r²SCAN molecular dynamics predicts that the recoil ejection of AlF from the surface of initially bare Al(111), then modified (added F: 10.9 per nm²) (kick along the outward normal to the group AlF as a whole with ligands that it shared with its neighbours, which has 6 Al-Al and 1 F-Al bonds to the surface and whose Al lies 4.28 Å below the highest atom, 0.83 nm² cell at 0 K) (remark: not checked against measurements) has an estimated final outward KE of escaped AlF following a recoil of 4.375 eV of 0.06 eV, an estimated final outward KE of escaped AlF following a recoil of 4.879 eV of 0.20 eV, an estimated final outward KE of escaped AlF following a recoil of 5.147 eV of 0.26 eV, an estimated final outward KE of escaped AlF following a recoil of 5.701 eV of 0.59 eV and an estimated final outward KE of escaped AlF following a recoil of 6.726 eV of 1.45 eV.